Sr2CrTaO6 (space group I4/m) was studied in r²SCAN+U, where its energy above hull (E_hull) equals 0.0 meV/atom, its crystallographic density D_x equals 6.83 g/cm³ and its E_form (SOC) equals -3.209 eV/atom.
CaLa2Mg3 (space group P4/mmm) was studied in r2SCAN, where its reflectance at a wavelength of 450 nm equals 56 %, its reflectance at a wavelength of 550 nm equals 59 %, its reflectance at a wavelength of 633 nm equals 61 % and its reflectance at a wavelength of 650 nm equals 60 %.
Ca2Ni2Rh (space group Immm) was studied in r2SCAN, where its Drude plasma frequency equals 3.45 eV, its root mean square (RMS) electron velocity on the Fermi surface equals 4.58 ×10⁵ m/s, its resistivity–mean free path product (ρλ) equals 21.0 ×10⁻¹⁶ Ω m², its ħω_p,min equals 1.61 eV, its maximum Drude plasma frequency equals 4.30 eV and its product of resistivity and electron mean free path along the most favourable axis equals 14.6 ×10⁻¹⁶ Ω m².
RaSr2Mn2Si4O14 (space group C2) was studied in r²SCAN+U, where its shear modulus G equals 43.6 GPa, its Young's modulus of elasticity equals 115 GPa, its Poisson's coefficient ν equals 0.32, its crystallographic density D_x equals 4.71 g/cm³, its hydrostatic bulk modulus equals 104 GPa and its elastic anisotropy index Aᵁ equals 2.1.
Within r²SCAN+rVV10, Cs3Ce3PuSe8 (space group R-3m) is found to have a ⟨q_Bader⟩(Cs) of 0.79 e, a ⟨q_Bader⟩(Ce) of 1.85 e, a ⟨q_Bader⟩(Pu) of 1.79 e and a ⟨q_Bader⟩(Se) of -1.21 e.
Within r2SCAN, C14 ScFe2 is found to have a volume scaling exponent of the magnetic moment of 0.95 and a hydrostatic bulk modulus of 111 GPa.
Within r²SCAN+U, NaCu6InO8 (space group Pm-3) is found to have a formation energy of -1.03 eV/atom.
Within r²SCAN+rVV10, Bi5Se5S2 (space group C2/m) is found to have a calculated bandgap of 0.00 eV.
Within r2SCAN, Ca3Al3N5 (space group P-1) is found to have an average electron effective mass of 0.40 m_0.
La3IrIn (space group P21/m) was studied in r2SCAN, where its resistivity–mean free path product along the worst axis equals 35.2 ×10⁻¹⁶ Ω m².
Y2Ni3AuSn4 (space group P-4m2) was studied in r2SCAN, where its calculated band gap with SOC equals 0.00 eV.
Within r²SCAN+U, RbCr2HfO8 (space group C2/m) is found to have a mean Bader atomic volume of rubidium of 27.3 Å³, a mean Bader atomic volume of chromium of 7.6 Å³, a mean Bader atomic volume of hafnium of 10.1 Å³ and a mean Bader atomic volume of oxygen of 18.0 Å³.
Within HSE06, Sm2CoMnO6 (space group P21/c) (remark: 4f moments left out) is found to have a largest absolute integrated magnetization in any Mn atomic sphere of 2.74 μB and a largest absolute integrated magnetization in any Co atomic sphere of 2.56 μB.
Within r²SCAN+rVV10, YRhBi2 (space group I4/mmm) is found to have a small-sphere absorption in water over the 400–700 nm range of 18 μm²/μm³ and a small-sphere absorption in water over the 700–1350 nm range of 5.1 μm²/μm³.
Within r2SCAN, TlAg2RhF6 (space group R-3) is found to have a volume of 15.6 A^3/atom.
Within r2SCAN, YMgCu2 (space group P63/mmc) is found to have a shear modulus G of 28.4 GPa, a Young's modulus of elasticity of 75.8 GPa, a Poisson's coefficient ν of 0.33, a crystallographic density D_x of 5.39 g/cm³, a hydrostatic bulk modulus of 75.9 GPa and an elastic anisotropy index Aᵁ of 0.14.